Calculated properties

Formula & Case & Theory & Remark & Result \\
\hline
substitutional Cu impurity at a lattice site 2.2 Å beneath the (110) surface of W & - & BEEF-vdW on rescaled rev-vdW-DF2 geometries & the same calculation in rev-vdW-DF2 missed its lab check on pure metals & substitution energy E_sub (Cu on the W site, elemental solid reference states) 1.47 eV; E_seg (vs. equivalent site 4.4 Å deep, negative when this site is preferred) -0.04 eV \\
Cu_Ni defect 0.1 Å beneath the Ni/Si-terminated (010) surface of NiSi & b < a < c setting & r2SCAN+rVV10 on rescaled rev-vdW-DF2 geometries & the same calculation in rev-vdW-DF2 missed its lab check on pure metals & substitution energy ΔE_sub (Cu source: solid Cu, Ni sink: bulk ferromagnetic Ni) 0.58 eV; E_seg (vs. equivalent site 5.0 Å deep, negative when this site is preferred) -0.73 eV \\
substitutional Mo impurity at a lattice site 5.2 Å beneath the (110) surface of Rh & - & RPBE on rescaled rev-vdW-DF2 geometries & the same calculation in rev-vdW-DF2 missed its lab check on pure metals & substitution energy E_sub (Mo on the Rh site, elemental solid reference states) -0.98 eV \\
substitutional Sc impurity at a lattice site 4.4 Å beneath the (111) surface of Ir & - & rev-vdW-DF2 & this method missed its lab check on pure metals & substitution energy E_sub (Sc on the Ir site, elemental solid reference states) -2.12 eV \\
O_Si defect in the first atomic layer of Si-terminated t-MoSi2(112) & O moves off-site on relaxation & r2SCAN+rVV10 on rescaled rev-vdW-DF2 geometries & the same calculation in rev-vdW-DF2 missed its lab check on pure metals & substitution energy ΔE_sub (O reservoir: H2O gas minus H2, Si reservoir: solid Si) 0.10 eV; E_seg (vs. equivalent site 4.4 Å deep, negative when this site is preferred) -3.51 eV \\
single Ga-for-Ru substitution 2.1 Å under the mixed Al–Ru termination of RuAl(110) & - & BEEF-vdW on rescaled rev-vdW-DF2 geometries & the same calculation in rev-vdW-DF2 missed its lab check on pure metals & E_form(Ga_Ru) with respect to GaH3(g) − 3/2 H2(g) and solid Ru -1.10 eV; E_seg (vs. equivalent site 4.2 Å deep, negative when this site is preferred) -0.38 eV \\
Pt in place of one Ni atom 3.8 Å below the Si-terminated NiSi2(111) surface & - & BEEF-vdW on rescaled rev-vdW-DF2 geometries & the same calculation in rev-vdW-DF2 missed its lab check on pure metals & substitution energy ΔE_sub (Pt source: solid Pt, Ni sink: bulk ferromagnetic Ni) 0.06 eV \\
Al/Co-terminated CoAl(110) with one Al atom 2.1 Å below the surface replaced by Cl & - & RPBE on rescaled rev-vdW-DF2 geometries & the same calculation in rev-vdW-DF2 missed its lab check on pure metals & incorporation energy of Cl in place of Al (Cl supplied by gaseous HCl minus ½ H2, displaced atom going to crystalline Al) 5.12 eV; E_seg (vs. equivalent site 4.1 Å deep, negative when this site is preferred) -0.78 eV \\
single Sb-for-Ni substitution 2.1 Å under the mixed Al–Ni termination of NiAl(110) & - & rev-vdW-DF2 & this method missed its lab check on pure metals; metastable, as a structure with a displaced host atom lies over 1 eV lower & substitution energy ΔE_sub (Sb source: SbH3 gas minus 3/2 H2, Ni sink: bulk ferromagnetic Ni) 1.71 eV; E_seg (vs. equivalent site 4.2 Å deep, negative when this site is preferred) -0.96 eV \\
Pt in place of one Ti atom 1.3 Å below the Si-terminated C49-TiSi2(021) surface & axes a < c < b, Pt relaxes off the site & rev-vdW-DF2 & this method missed its lab check on pure metals; the real surface would probably be partly covered by its own adatoms & substitution energy E_sub (Pt on the Ti site, elemental solid reference states) 1.19 eV; E_seg (vs. equivalent site 4.5 Å deep, negative when this site is preferred) -1.21 eV \\
Al/Ir-terminated IrAl(110) with one Al atom 2.2 Å below the surface replaced by Cl & - & rev-vdW-DF2 & this method missed its lab check on pure metals & incorporation energy of Cl in place of Al (Cl supplied by gaseous HCl minus ½ H2, displaced atom going to crystalline Al) 5.93 eV; E_seg (vs. equivalent site 4.4 Å deep, negative when this site is preferred) -0.97 eV \\
Ni in place of one Si atom 3.1 Å below the Ni-terminated δ-Ni2Si(100) surface & b < a < c setting & RPBE on rescaled rev-vdW-DF2 geometries & the same calculation in rev-vdW-DF2 missed its lab check on pure metals; the clean slab may be magnetic & substitution energy E_sub (Ni from FM bulk Ni, Si to bulk Si) 1.98 eV \\
substitutional O (Ru site, 0.2 Å deep) in Ru/Si-terminated RuSi(110) (CsCl prototype) & O moves off-site on relaxation & r2SCAN+rVV10 on rescaled rev-vdW-DF2 geometries & the same calculation in rev-vdW-DF2 missed its lab check on pure metals & substitution energy ΔE_sub (O reservoir: H2O gas minus H2, Ru reservoir: solid Ru) 1.09 eV; E_seg (vs. equivalent site 4.2 Å deep, negative when this site is preferred) -2.87 eV \\
substitutional B impurity at a lattice site 2.3 Å beneath the (10-11) surface of Ru & - & BEEF-vdW on rescaled rev-vdW-DF2 geometries & the same calculation in rev-vdW-DF2 missed its lab check on pure metals; a host atom moved far off its site & E_form(B_Ru) with respect to BH3(g) − 3/2 H2(g) and solid Ru 0.76 eV; E_seg (vs. equivalent site 4.4 Å deep, negative when this site is preferred) -0.27 eV \\
I in place of one Si atom 2.6 Å below the Si-terminated MnP-type RhSi(011) surface & axes b < a < c & r2SCAN+rVV10 on rescaled rev-vdW-DF2 geometries & the same calculation in rev-vdW-DF2 missed its lab check on pure metals & incorporation energy of I in place of Si (I supplied by gaseous HI minus ½ H2, displaced atom going to crystalline Si) 3.70 eV \\
Al in place of one Si atom 1.5 Å below the Si-terminated IrSi(011) surface & axes b < a < c & BEEF-vdW on rescaled rev-vdW-DF2 geometries & the same calculation in rev-vdW-DF2 missed its lab check on pure metals & substitution energy E_sub (Al on the Si site, elemental solid reference states) 0.30 eV; E_seg (vs. equivalent site 4.5 Å deep, negative when this site is preferred) 0.04 eV \\
Sn in place of one Si atom 0.5 Å below the Si-terminated tetragonal WSi2(112) surface & - & r2SCAN+rVV10 on rescaled rev-vdW-DF2 geometries & the same calculation in rev-vdW-DF2 missed its lab check on pure metals & E_f(Sn_Si) with μ_Sn from solid α-Sn and μ_Si from solid Si 0.23 eV; E_seg (vs. equivalent site 4.4 Å deep, negative when this site is preferred) -1.88 eV \\
substitutional Zn impurity at a lattice site 2.5 Å beneath the (110) surface of Cu & - & RPBE on rescaled rev-vdW-DF2 geometries & the same calculation in rev-vdW-DF2 missed its lab check on pure metals & substitution energy E_sub (Zn on the Cu site, elemental solid reference states) -0.23 eV; E_seg (vs. equivalent site 3.7 Å deep, negative when this site is preferred) -0.03 eV \\
(100) face of molybdenum with one arsenic atom incorporated substitutionally in its first atomic layer & - & rev-vdW-DF2 & this method missed its lab check on pure metals; run without spin, though it may be magnetic; metastable, as the impurity lies lower away from the site & E_form(As_Mo) with respect to AsH3(g) − 3/2 H2(g) and solid Mo -2.83 eV; E_seg (vs. equivalent site 4.6 Å deep, negative when this site is preferred) -2.76 eV \\
(100) face of palladium with one titanium atom incorporated substitutionally in its first atomic layer & - & rev-vdW-DF2 & this method missed its lab check on pure metals & substitution energy E_sub (Ti on the Pd site, elemental solid reference states) -2.63 eV; E_seg (vs. equivalent site 3.9 Å deep, negative when this site is preferred) 0.73 eV \\
substitutional Cu at a top-layer Al site of the Al-terminated γ-TiAl(110) surface & indices in the basis of the four-atom cell's lattice vectors & BEEF-vdW on rescaled rev-vdW-DF2 geometries & the same calculation in rev-vdW-DF2 missed its lab check on pure metals & substitution energy E_sub (Cu on the Al site, elemental solid reference states) 0.51 eV; E_seg (vs. equivalent site 5.5 Å deep, negative when this site is preferred) -0.22 eV \\
B_Al defect 2.5 Å beneath the Al/Sc-terminated (111) surface of Al3Sc & - & RPBE on rescaled rev-vdW-DF2 geometries & the same calculation in rev-vdW-DF2 missed its lab check on pure metals & E_form(B_Al) with respect to BH3(g) − 3/2 H2(g) and solid Al 1.13 eV; E_seg (vs. equivalent site 4.9 Å deep, negative when this site is preferred) -0.13 eV \\
Li on Ta's site in amorphous Ru50Ta50 & mean over sites & RPBE on r2SCAN geometries & not checked against measurements; a learned potential made the glass; only 2 sites gave a value & substitutional defect formation energy (bulk Li and bulk Ta reservoirs) 1.02 eV \\
one silver atom incorporated on the silicon sublattice in the outermost plane of the silicon-terminated (011) face of PtSi & b < a < c setting & r2SCAN+rVV10 on rescaled rev-vdW-DF2 geometries & the same calculation in rev-vdW-DF2 missed its lab check on pure metals; run without spin, though it may be magnetic & substitution energy E_sub (Ag on the Si site, elemental solid reference states) 0.60 eV; E_seg (vs. equivalent site 5.1 Å deep, negative when this site is preferred) -0.60 eV \\